adsorbate-free rutile-type SnO2(110), ordered monolayer of the carboxylic acid C12H24O2 (R-COOH → RCOO* + H*, R = undecyl, H* on a surface anion), 4.66 molecules per square nanometre, with 2 in the computational cell by optB88-vdW on rev-vdW-DF2 geometries (remark: this kind of calculation missed its lab check; sensitive to the slab's thickness; such changes were mostly too negative; not every molecule is bonded to the surface; protons moved, so the layer isn't quite the equation's product) => change in work function after coating, taken as the vacuum-level step with band bending neglected -2.08 eV
Si on Ga's site with added H near the interface of Si3N4 on the polar faces of GaN, depth 5.9 Å in the GaN, Ga-polar (0001) face against Si3N4, interface 1 by DFT-HSE06 (remark: one site in one model; the passivant doesn't stay bonded at the defect; not checked against measurements) => H dissociation energy to an interstitial site 4.9 Å into GaN, EF at EV of GaN (positive if bound) -0.93 eV, E_bind(H) w.r.t. H_i 4.9 Å into GaN, positive if bound, EF = E_midgap of GaN -0.93 eV
amorphous oxide of In and Ga in the atomic ratio 2:1, O atom (neighbours Ga at 1.86 Å (which has 4 O), Ga at 1.88 Å (4 O), In at 2.08 Å (5 O); 1.87 Å from the defect) at an O vacancy (charge +2; the missing O was bonded to 3 In and 1 Ga; nearest metals Ga at 2.1 Å, In at 2.4 Å, In at 2.6 Å, Ga at 3.2 Å and In at 3.3 Å), broadened by 1 eV, energy scale aligned to the experimental peak of ZnO by r²SCAN with a full core hole (remark: such values missed their lab check; a learned potential made the glass) => leading-edge position of the O K-edge XAS at σ_abs = 0.25 Mb 532.46 eV, spectral centroid Ec of the oxygen K-edge absorption in the range 528 to 548 eV 538.81 eV, position of the 1st of 2 absorption peaks at the O K edge 534.8 eV, O K-edge XAS peak position (peak 2 of 2) 546.3 eV
amorphous oxide of Ga and Zn in the atomic ratio 1:5, Zn atom (bonded to 4 O and 1 H; to 5 O without the defect; 1.80 Å from the defect) at interstitial H (charge -1; as H on metal; nearest metals Zn at 1.7 Å, Zn at 1.8 Å, Zn at 2.9 Å, Zn at 3.0 Å and Ga at 3.1 Å) by HSE06 on r²SCAN geometries (remark: such values missed their lab check; a learned potential made the glass; usually not the lowest form at this charge) => ⁶⁷Zn C_Q -23.1 MHz
single Sb adatom at a close-packed step on the W(110) surface by transition-state theory on PBEsol with r²SCAN+rVV10's prefactor (remark: the same calculation in r2SCAN+rVV10 missed its lab check on barriers) => single-path hop rate of a step-attached adatom along the step foot at 25 °C 4700 s⁻¹, single-path hop rate of a step-attached adatom along the step foot at 100 °C 250000 s⁻¹, single-path hop rate of a step-attached adatom along the step foot at 250 °C 2.3e+07 s⁻¹, single-path hop rate of a step-attached adatom along the step foot at 400 °C 2.9e+08 s⁻¹
interstitial oxygen near the interface between amorphous Al2O3 and the underlying amorphous SiO2, a-Al2O3, 4.7 Å from interface 1, neighbours 2 Al + 1 O at q = +1, 3 Al at q = -2, EF = VBM of a-Al2O3, μ from the O2 molecule by DFT-HSE06 (remark: one site in one model; includes a wider rearrangement of the stack; not converged with the cell's size; not checked against measurements) => E_form(q = -1) 2.86 eV
substitutional Nb at a site 2.2 Å below the Ti(0001) surface by RPBE on rescaled rev-vdW-DF2 geometries (remark: the same calculation in rev-vdW-DF2 missed its lab check on pure metals; magnetic, but relaxed without spin) => substitution energy E_sub (Nb on the Ti site, elemental solid reference states) 0.31 eV
alpha-alumina, carbon-on-aluminum substitution next to a gallium-on-aluminum substitution, charge +2, spin 1/2, about C1 symmetry, nucleus: Al with 5 O at 1.80 to 1.94 Å, 1.88 Å from the atom with the most spin by r²SCAN on HSE06 geometries => quadrupole coupling constant CQ(²⁷Al) 5.57 MHz, net spin within the atom's Voronoi cell -0.004 electrons
nickel disilicide in No. 225, migration of the zinc interstitial by PBEsol on r²SCAN geometries (remark: not checked against measurements) => barrier to long-range 3D migration 1.08 eV, solution energy at the highest saddle point, relative to bulk Zn 4.42 eV
the reaction Ir(C2H4)2(Cp)* → Ir(C2H4)(Cp)* + C2H4* on Ir(211) precovered with 7.7 NH per nm², 1.82 nm² cell by harmonic transition-state theory on rev-vdW-DF2 (remark: this method missed its lab check on clean surfaces' barriers; an adsorbate's ring lies on the surface, and has nearly left its metal; the barrier may be too high, as the path starts above the reactants' lowest state; DFT didn't follow the whole path; may be too fast, as any rise to the separated fragments isn't counted) => 200 °C forward rate constant, log10(k/s⁻¹) 8.0, 300 °C forward rate constant, log10(k/s⁻¹) 8.9, 400 °C forward rate constant, log10(k/s⁻¹) 9.5
defect complex of an O vacancy and 2 N substituted for 2 adjoining O in the vicinity of the a-SiO2–a-InGaZnO4 interface (structural model 2), in the amorphous InGaZnO4, 6.6 Å away from interface 1 by DFT-r2SCAN (remark: one site in one model; shallow levels aren't counted; involves a charge at which two N have bonded as N2 or its anion; includes a wider rearrangement of the stack) => equilibrium charge state over the entire bandgap of amorphous InGaZnO4 6 e
CaNiIn4 intermetallic in No. 63, (111) single crystal, in-plane transport perpendicular to [10-1], fully diffuse surface scattering (p = 0) by r²SCAN + a Boltzmann size-effect model (remark: not checked against measurements; its bulk resistivity comes from a calculation that missed its lab check) => 295 K resistivity of a 5 nm-thick film 41.4 μΩ-cm, 295 K resistivity of a 10 nm-thick film 31.4 μΩ-cm, 295 K resistivity of a 20 nm-thick film 25.9 μΩ-cm